When ordered InP0.375As0.625 (Pm) (Pm ordered phase, 50% dissimilar pairs) is calculated with MACE-MPA-0 (machine-learned potential), the volume per atom is 28 Å³/atom.
We ran DFT (PBEsol) on HfZr5N6 (Pmmm) and found that its volume per atom is 12 Å³/atom.